| compound | system | theory | remark | result |
|---|---|---|---|---|
| an interstitial H2 molecule in amorphous In-Ga-Zn oxide (In:Ga:Zn = 3:1:2) | mean over sites beside voids | HSE06 + transition-state theory with r²SCAN prefactors | a learned potential made the glass; not checked against measurements | log10 of the per-second rate, lowest barrier, for H$_2$ → metal-site H + hydroxyl at charge 0 and 100 °C 5.0; log10 of the per-second rate, lowest barrier, for H$_2$ → metal-site H + hydroxyl at charge 0 and 250 °C 6.9; log10 of the per-second rate, lowest barrier, for H$_2$ → metal-site H + hydroxyl at charge 0 and 400 °C 8.0 |
| OH- and NH-terminated β-Si$_3$N$_4$(0001) (6.0 OH/nm², 6.0 NH/nm²) | reaction O-H* + HfI4 → O-HfI3* + HI, 1.50 nm² supercell, gas pressure 10 Pa | transition-state theory on rev-vdW-DF2//r²SCAN+rVV10 | this method missed its lab check on sticking probabilities; a lower path may exist; the slab has a lower form | lg(k$_{rev}$/s⁻¹), T = 250 °C 3.5; log10 of the reactive sticking probability at 250 °C -6.8 |
| elementary step *Hf(NH$_3$)I$_3$ → *Hf(NH$_2$)(HI)I$_2$ on the Hf/N-terminated (100) surface of HfN | - | rev-vdW-DF2 | this method missed its lab check; the program warned about an electronic state | forward activation barrier from the adsorbed reactant 1.60 eV |
| amorphous In-Ga mixed oxide with a molar In-to-Ga ratio of 3:1 | Ga atom (bonded to 4 O; 3.65 Å from the defect) at interstitial H (charge -1; as H on metal; nearest metals In at 1.8 Å, In at 2.0 Å, Ga at 2.4 Å, In at 2.9 Å and In at 3.5 Å) | r2SCAN | not checked against measurements; a learned potential made the glass; usually not the lowest form at this charge; includes a lasting rearrangement of the glass; without the cell's charged background, about 0.2 eV higher per unit of positive charge; with the core hole its sign may differ | Ga 1s binding energy shift without final-state effects, relative to the Ga average in the defect-free film 0.16 eV; ΔE$_B$(Ga 1s, initial state) with respect to the same site in the defect-free cell -0.10 eV |